Computed values

## ordinary-density a-SiO2 constructed with a bond-switching algorithm, one H2 molecule
r2SCAN+rVV10 results
remark: this method missed its lab check on average over such films; the glass is a bond-switching model; in some cells what the saddle joins is unconfirmed
gas permeation barrier, taken as the maximum insertion energy along the easiest path through the glass with respect to the free gas (median of 5 supercells): 0.17 eV
E_top − E_gas for permeation, ZPE included (highest point of the easiest path through the glass above the free-gas level, 5-cell median): 0.26 eV
activation energy for diffusion, from the most stable site to the top of the easiest path through the glass (median of 5 cells): 0.31 eV
ZPVE-corrected diffusion energy barrier (top of the easiest percolation path through the glass, lowest-energy site taken as zero, median over 5 cells): 0.36 eV

## low-density non-crystalline InGaZnO4 (mass density 4.75 g/cm³), Zn atom (bonded to 3 O; 2.60 Å from the defect) at interstitial H (charge -1; as a hydroxyl; nearest metals In at 2.5 Å, Zn at 2.6 Å, In at 2.8 Å, Zn at 2.8 Å and Zn at 2.8 Å)
LAK on r2SCAN geometries results
remark: such values missed their lab check; a learned potential made the glass; metals trap two of the electrons, and in HSE06 such forms are almost never as stable as charge +1; includes a lasting rearrangement of the glass
⁶⁷Zn quadrupolar coupling constant C_Q: 25.9 MHz